Q: What does DFT (r2SCAN) give for diamond-structure Ge (Fd-3m) in which C replaces 0.463% of the atoms (N_C = 2.0×10²⁰ cm⁻³) (periodic array of neutral dopants, at the undoped r2SCAN lattice, no spin-orbit coupling, conduction band edge taken at L) (remark: not checked against measurements)?
A: The dopant-induced VB edge shift (host-core reference) is -0.008 eV, the unfolded weight at the valence band edge Ev is 99 %, the VBM weight on C is 0.4 %, the shift of the conduction band minimum on doping, referenced to the host atomic cores is -0.033 eV, the retained spectral weight at the conduction band minimum (CBM) is 97 % and the C character of the CBM is 0.8 %.

Q: What does LAK on r²SCAN geometries give for InAs (F-43m) at 6.25% C occupancy of the In site (1.1×10²¹ C atoms per cm³) (periodic array of neutral dopants, at the undoped r2SCAN+rVV10 lattice, no spin-orbit coupling) (remark: not checked against measurements; its carriers are neither clearly free nor bound)?
A: The dopant-induced VB edge shift (host-core reference) is -0.046 eV, the unfolded weight at the valence band edge Ev is 88 % and the VBM weight on C is 0.8 %.

Q: What does DFT (r2SCAN) give for Ga-doped SiGe (F-43m, 7.3×10²⁰ cm⁻³, 3.12% of Ge sites substituted) (ordered alloy, periodic array of neutral dopants, at the undoped r2SCAN lattice, no spin-orbit coupling) (remark: not checked against measurements)?
A: The dopant-induced VB edge shift (host-core reference) is 0.103 eV, the unfolded weight at the valence band edge Ev is 97 %, the VBM weight on Ga is 3.6 %, the shift of the conduction band minimum on doping, referenced to the host atomic cores is 0.055 eV, the retained spectral weight at the conduction band minimum (CBM) is 99 % and the Ga character of the CBM is 1.0 %.

Task: estimate the TASK on r²SCAN geometries result for heavily tellurium-doped 3C-SiC (F-43m) with 0.926% silicon-site substitution (4.5×10²⁰ cm⁻³) (periodic array of neutral dopants, at the undoped r2SCAN lattice, no spin-orbit coupling) (remark: not checked against measurements).
Answer: dopant-induced VB edge shift (host-core reference) -0.027 eV, unfolded weight at the valence band edge Ev 99 %, VBM weight on Te 0.1 %, shift of the conduction band minimum on doping, referenced to the host atomic cores -0.111 eV, retained spectral weight at the conduction band minimum (CBM) 98 % and Te character of the CBM 6.1 %

Q: What does DFT (r2SCAN) give for R3m InGaZnO4 with Nb substituted for 6.25% of the Ga atoms (7.7×10²⁰ cm⁻³) (crystal with Ga and Zn in separate layers, periodic array of neutral dopants, at the undoped r2SCAN lattice, site symmetry m, no spin-orbit coupling) (remark: not checked against measurements; another form is close in energy, and other methods may prefer it)?
A: The dopant-induced VB edge shift (host-core reference) is -0.029 eV, the unfolded weight at the valence band edge Ev is 95 %, the VBM weight on Nb is 0.1 %, the Ev(minority spin) − Ev(majority spin) is 0.003 eV, the shift of the conduction band minimum on doping, referenced to the host atomic cores is 0.025 eV and the retained spectral weight at the conduction band minimum (CBM) is 98 %.

Q: What does TASK on r²SCAN geometries give for ZnO (P63mc) with H on 6.25% of the O sites (2.6×10²¹ cm⁻³) (periodic array of neutral dopants, at the undoped r2SCAN lattice, site symmetry 3m, no spin-orbit coupling) (remark: not checked against measurements; another form is close in energy, and other methods may prefer it)?
A: The dopant-induced VB edge shift (host-core reference) is -0.044 eV, the unfolded weight at the valence band edge Ev is 78 %, the VBM weight on H is 0.0 %, the shift of the conduction band minimum on doping, referenced to the host atomic cores is 0.272 eV, the retained spectral weight at the conduction band minimum (CBM) is 92 % and the H character of the CBM is 4.1 %.

Q: What does DFT (r2SCAN) give for Tl-doped SiGe (F-43m, 7.3×10²⁰ cm⁻³, 3.12% of Ge sites substituted) (ordered alloy, periodic array of neutral dopants, at the undoped r2SCAN lattice, no spin-orbit coupling) (remark: not checked against measurements)?
A: The dopant-induced VB edge shift (host-core reference) is 0.191 eV, the unfolded weight at the valence band edge Ev is 87 %, the VBM weight on Tl is 6.7 %, the shift of the conduction band minimum on doping, referenced to the host atomic cores is 0.055 eV, the retained spectral weight at the conduction band minimum (CBM) is 98 % and the Tl character of the CBM is 1.2 %.

Q: What does LAK on r²SCAN geometries give for β-Ga2O3 (C2/m) with La on 4.17% of the Ga sites (1.6×10²¹ cm⁻³) (periodic array of neutral dopants, site beside 6 O, at the undoped r2SCAN lattice, site symmetry m, no spin-orbit coupling) (remark: not checked against measurements)?
A: The dopant-induced VB edge shift (host-core reference) is -0.009 eV, the unfolded weight at the valence band edge Ev is 83 %, the VBM weight on La is 0.6 %, the shift of the conduction band minimum on doping, referenced to the host atomic cores is 0.176 eV, the retained spectral weight at the conduction band minimum (CBM) is 90 % and the La character of the CBM is 0.4 %.

Task: estimate the LAK on r²SCAN geometries result for Si-doped InAs (F-43m, 2.8×10²⁰ cm⁻³, 1.56% of As sites substituted) (periodic array of neutral dopants, at the undoped r2SCAN+rVV10 lattice, no spin-orbit coupling) (remark: not checked against measurements).
Answer: dopant-induced VB edge shift (host-core reference) 0.063 eV, unfolded weight at the valence band edge Ev 93 %, VBM weight on Si 3.3 %, shift of the conduction band minimum on doping, referenced to the host atomic cores 0.046 eV, retained spectral weight at the conduction band minimum (CBM) 99 % and Si character of the CBM 0.5 %

Q: What does DFT (r2SCAN) give for diamond-structure Ge (Fd-3m) in which Si replaces 0.781% of the atoms (N_Si = 3.4×10²⁰ cm⁻³) (periodic array of neutral dopants, at the undoped r2SCAN lattice, no spin-orbit coupling, conduction band edge taken at L) (remark: not checked against measurements)?
A: The dopant-induced VB edge shift (host-core reference) is -0.005 eV, the unfolded weight at the valence band edge Ev is 100 %, the VBM weight on Si is 0.5 %, the shift of the conduction band minimum on doping, referenced to the host atomic cores is 0.001 eV, the retained spectral weight at the conduction band minimum (CBM) is 100 % and the Si character of the CBM is 0.7 %.

Q: What does LAK on r²SCAN geometries give for SiGe (F-43m) at 6.25% B occupancy of the Ge site (1.5×10²¹ B atoms per cm³) (ordered alloy, periodic array of neutral dopants, at the undoped r2SCAN lattice, no spin-orbit coupling) (remark: not checked against measurements)?
A: The dopant-induced VB edge shift (host-core reference) is 0.124 eV, the unfolded weight at the valence band edge Ev is 98 %, the VBM weight on B is 3.3 %, the shift of the conduction band minimum on doping, referenced to the host atomic cores is 0.090 eV, the retained spectral weight at the conduction band minimum (CBM) is 97 % and the B character of the CBM is 0.7 %.

Task: estimate the LAK on r²SCAN geometries result for hexagonal ZnO (P63mc) in which Mg substitutes for 1.39% of the Zn (dopant concentration 5.9×10²⁰ cm⁻³) (periodic array of neutral dopants, at the undoped r2SCAN lattice, no spin-orbit coupling) (remark: not checked against measurements).
Answer: dopant-induced VB edge shift (host-core reference) -0.014 eV, unfolded weight at the valence band edge Ev 99 %, VBM weight on Mg 0.0 %, shift of the conduction band minimum on doping, referenced to the host atomic cores 0.018 eV, retained spectral weight at the conduction band minimum (CBM) 100 % and Mg character of the CBM 0.3 %

Q: What does TASK on r²SCAN geometries give for Bi-doped GaAs (F-43m, 6.9×10²⁰ cm⁻³, 3.12% of As sites substituted) (periodic array of neutral dopants, at the undoped r2SCAN lattice, no spin-orbit coupling) (remark: not checked against measurements)?
A: The dopant-induced VB edge shift (host-core reference) is 0.093 eV, the unfolded weight at the valence band edge Ev is 94 %, the VBM weight on Bi is 7.1 %, the shift of the conduction band minimum on doping, referenced to the host atomic cores is 0.001 eV, the retained spectral weight at the conduction band minimum (CBM) is 94 % and the Bi character of the CBM is 0.5 %.

Q: What does LAK on r²SCAN geometries give for Si3Ge (P-4m2) containing 1.5×10²¹ cm⁻³ of substitutional P_Si (4.17% of the Si sublattice) (ordered alloy, periodic array of neutral dopants, site beside 4 Si, at the undoped r2SCAN lattice, site symmetry -42m, no spin-orbit coupling) (remark: not checked against measurements; another form is close in energy, and other methods may prefer it)?
A: The dopant-induced VB edge shift (host-core reference) is -0.103 eV, the unfolded weight at the valence band edge Ev is 98 %, the VBM weight on P is 2.3 %, the shift of the conduction band minimum on doping, referenced to the host atomic cores is -0.045 eV, the retained spectral weight at the conduction band minimum (CBM) is 100 % and the P character of the CBM is 2.2 %.

Q: What does TASK on r²SCAN geometries give for P-4m2 Si3Ge with 7.5×10²⁰ In atoms/cm³ occupying 2.08% of the Si positions (ordered alloy, periodic array of neutral dopants, site beside 2 Si and 2 Ge, at the undoped r2SCAN lattice, site symmetry mm2, no spin-orbit coupling) (remark: not checked against measurements; another form is close in energy, and other methods may prefer it)?
A: The dopant-induced VB edge shift (host-core reference) is 0.166 eV, the unfolded weight at the valence band edge Ev is 90 %, the VBM weight on In is 5.1 %, the shift of the conduction band minimum on doping, referenced to the host atomic cores is 0.048 eV, the retained spectral weight at the conduction band minimum (CBM) is 96 % and the In character of the CBM is 1.1 %.

Q: What does DFT (r2SCAN) give for Te-doped GaAs (F-43m, 6.9×10²⁰ cm⁻³, 3.12% of As sites substituted) (periodic array of neutral dopants, at the undoped r2SCAN lattice, no spin-orbit coupling) (remark: not checked against measurements)?
A: The dopant-induced VB edge shift (host-core reference) is -0.054 eV, the unfolded weight at the valence band edge Ev is 99 %, the VBM weight on Te is 2.9 %, the shift of the conduction band minimum on doping, referenced to the host atomic cores is -0.026 eV, the retained spectral weight at the conduction band minimum (CBM) is 98 % and the Te character of the CBM is 0.7 %.

Task: estimate the DFT (r2SCAN) result for β-Ga2O3:Sb (C2/m) with [Sb] = 1.6×10²¹ cm⁻³ (4.17% of the Ga sites) (periodic array of neutral dopants, site beside 6 O, at the undoped r2SCAN lattice, site symmetry m, no spin-orbit coupling) (remark: not checked against measurements; another form is close in energy, and other methods may prefer it).
Answer: dopant-induced VB edge shift (host-core reference) -0.029 eV, unfolded weight at the valence band edge Ev 95 % and VBM weight on Sb 0.2 %

Q: What does TASK on r²SCAN geometries give for InP (F-43m) with Ge on 6.25% of the P sites (1.2×10²¹ cm⁻³) (periodic array of neutral dopants, at the undoped r2SCAN+rVV10 lattice, no spin-orbit coupling) (remark: not checked against measurements)?
A: The dopant-induced VB edge shift (host-core reference) is 0.301 eV, the unfolded weight at the valence band edge Ev is 84 %, the VBM weight on Ge is 13 %, the shift of the conduction band minimum on doping, referenced to the host atomic cores is 0.130 eV, the retained spectral weight at the conduction band minimum (CBM) is 97 % and the Ge character of the CBM is 2.5 %.

Q: What does TASK on r²SCAN geometries give for InGaZnO4 (space group R3m) doped with 1.4×10²¹ cm⁻³ Al on 11.1% of the Zn sites (crystal with Ga and Zn in separate layers, periodic array of neutral dopants, at the undoped r2SCAN lattice, no spin-orbit coupling) (remark: not checked against measurements)?
A: The dopant-induced VB edge shift (host-core reference) is -0.154 eV, the unfolded weight at the valence band edge Ev is 78 %, the VBM weight on Al is 0.1 %, the shift of the conduction band minimum on doping, referenced to the host atomic cores is -0.082 eV, the retained spectral weight at the conduction band minimum (CBM) is 100 % and the Al character of the CBM is 0.6 %.

Q: What does LAK on r²SCAN+rVV10 geometries give for 2H-WSe2 (P63/mmc) doped on the W site to Nb/(Nb + W) = 12.5% (2.0×10²¹ cm⁻³) (bulk layered crystal, periodic array of neutral dopants, at the undoped r2SCAN+rVV10 lattice, no spin-orbit coupling) (remark: not checked against measurements)?
A: The dopant-induced VB edge shift (host-core reference) is 0.186 eV, the unfolded weight at the valence band edge Ev is 95 %, the VBM weight on Nb is 11 %, the Ev(minority spin) − Ev(majority spin) is 0.038 eV, the shift of the conduction band minimum on doping, referenced to the host atomic cores is 0.090 eV and the retained spectral weight at the conduction band minimum (CBM) is 96 %.

Task: estimate the TASK on r²SCAN geometries result for 4H-SiC (P63mc) with As on 2.08% of the C sites (1.0×10²¹ cm⁻³) (periodic array of neutral dopants, site beside 4 Si (hexagonal), at the undoped r2SCAN lattice, site symmetry 3m, no spin-orbit coupling) (remark: not checked against measurements; another form is close in energy, and other methods may prefer it).
Answer: dopant-induced VB edge shift (host-core reference) 0.029 eV, unfolded weight at the valence band edge Ev 95 %, VBM weight on As 4.5 %, shift of the conduction band minimum on doping, referenced to the host atomic cores -0.111 eV, retained spectral weight at the conduction band minimum (CBM) 99 % and As character of the CBM 1.8 %

Q: What does TASK on r²SCAN geometries give for P-4m2 Si3Ge with 2.5×10²⁰ Al atoms/cm³ occupying 2.08% of the Ge positions (ordered alloy, periodic array of neutral dopants, at the undoped r2SCAN lattice, no spin-orbit coupling) (remark: not checked against measurements)?
A: The dopant-induced VB edge shift (host-core reference) is 0.059 eV, the unfolded weight at the valence band edge Ev is 93 %, the VBM weight on Al is 1.5 %, the shift of the conduction band minimum on doping, referenced to the host atomic cores is 0.029 eV, the retained spectral weight at the conduction band minimum (CBM) is 99 % and the Al character of the CBM is 0.4 %.

Task: estimate the TASK on r²SCAN geometries result for P-4m2 Si3Ge with 2.5×10²⁰ Sn atoms/cm³ occupying 2.08% of the Ge positions (ordered alloy, periodic array of neutral dopants, at the undoped r2SCAN lattice, no spin-orbit coupling) (remark: not checked against measurements).
Answer: dopant-induced VB edge shift (host-core reference) 0.011 eV, unfolded weight at the valence band edge Ev 99 %, VBM weight on Sn 1.4 %, shift of the conduction band minimum on doping, referenced to the host atomic cores -0.003 eV, retained spectral weight at the conduction band minimum (CBM) 100 % and Sn character of the CBM 1.0 %

Q: What does TASK on r²SCAN geometries give for InGaZnO4 (R3m) with Sb on 6.25% of the In sites (7.7×10²⁰ cm⁻³) (crystal with Ga and Zn in separate layers, periodic array of neutral dopants, at the undoped r2SCAN lattice, no spin-orbit coupling) (remark: not checked against measurements)?
A: The dopant-induced VB edge shift (host-core reference) is -0.007 eV, the unfolded weight at the valence band edge Ev is 100 % and the VBM weight on Sb is 0.0 %.